Task: estimate the DFT-HSE06 result for an As dopant on a Se site in Sc2SSe2 [Immm] (10% As doping) (remark: doubtful: the cell isn't fully relaxed).
Answer: calculated widest gap near the Fermi level 0.467 eV, calculated gap between filled and empty levels 0.467 eV, net spin moment of the cell 1 μB and largest spin moment on one atom 0.430 μB

Task: estimate the DFT-HSE06 result for Fr2PdBr6 [Fm-3m].
Answer: calculated widest gap near the Fermi level 1.744 eV and calculated gap between filled and empty levels 1.744 eV

Q: What does DFT-HSE06 give for ScGa4Al3N8 [Cm]?
A: The calculated widest gap near the Fermi level is 4.030 eV and the calculated gap between filled and empty levels is 4.030 eV.

Task: estimate the DFT-PBEsol result for a neutral Al interstitial in InGa5Al2N8 [P-42m] (32-atom cell).
Answer: calculated widest gap near the Fermi level 1.123 eV and calculated gap between filled and empty levels 0.000 eV

Q: What does rVV10 give for a Li dopant on a Ge site in GST-124 [R3m] (site fraction 1/4)?
A: The calculated widest gap near the Fermi level is 0.300 eV and the calculated gap between filled and empty levels is 0.000 eV.

Q: What does RS-DDH give for an Ag dopant on a Pb site (7-fold site) in Pb3Zr2TiO9 [Cm] (site fraction 1/9)?
A: The calculated widest gap near the Fermi level is 2.887 eV, the calculated gap between filled and empty levels is 1.475 eV, the net spin moment of the cell is 1 μB and the largest spin moment on one atom is 0.313 μB.

Task: estimate the RS-DDH result for CaRuO4 [I41/amd].
Answer: calculated widest gap near the Fermi level 2.503 eV, calculated gap between filled and empty levels 2.503 eV and largest spin moment on one atom 0.910 μB

Q: What does DFT-HSE06 give for an I dopant on a Br site in cesium hexafluorobromate(V) [R-3m] (site fraction 1/4)?
A: The calculated widest gap near the Fermi level is 4.500 eV and the calculated gap between filled and empty levels is 4.500 eV.

Q: What does evGW@r2SCAN give for a neutral missing O atom (site 4 of 4) in ordered Mg2Sn0.5Si0.5O4 [P3m1] (supercell of 42 atoms)?
A: The calculated widest gap near the Fermi level is 5.413 eV and the calculated gap between filled and empty levels is 5.413 eV.

Q: What does DFT-HSE06 give for Hf substituting for In in In2GaAs2Sb [I-4m2] (1 in 10)?
A: The calculated widest gap near the Fermi level is 0.635 eV and the calculated gap between filled and empty levels is 0.000 eV.

Task: estimate the DFT-HSE06 result for a Ga dopant on a Sn site in ordered HfSn0.5Ge0.5O4 [Cmm2] (site fraction 1/4).
Answer: calculated widest gap near the Fermi level 4.284 eV and calculated gap between filled and empty levels 0.000 eV

Task: estimate the DFT-HSE06 result for Ga3BNP3 [Amm2].
Answer: calculated widest gap near the Fermi level 0.529 eV and calculated gap between filled and empty levels 0.529 eV

Task: estimate the DFT-r2SCAN result for a Mg dopant on a Na site (site 1 of 2) in Na2Te2O7 [Imma] (site fraction 1/8).
Answer: calculated widest gap near the Fermi level 1.324 eV and calculated gap between filled and empty levels 0.000 eV

Q: What does TASK give for S substituting for O (site 2 of 4) in SrBi2O4 [C2/m] (1 in 16)?
A: The calculated widest gap near the Fermi level is 3.772 eV and the calculated gap between filled and empty levels is 3.772 eV.

Q: What does PBE0 give for P substituting for O (site 4 of 4) in RbSO4F [P-1] (1 in 16) (remark: doubtful: the cell isn't fully relaxed)?
A: The calculated widest gap near the Fermi level is 3.829 eV, the calculated gap between filled and empty levels is 3.829 eV, the net spin moment of the cell is 1 μB and the largest spin moment on one atom is 0.205 μB.

Q: What does TASK give for ordered In0.875Ga0.125P [Cm]?
A: The calculated widest gap near the Fermi level is 1.674 eV and the calculated gap between filled and empty levels is 1.674 eV.